{"compound": "Ba1 La2 O6 Sn1", "space_group": "R3, #146", "method": "r²SCAN", "remark": "without LO-TO splitting", "maximum zone-center phonon frequency (no LO-TO splitting) [cm^-1]": 568}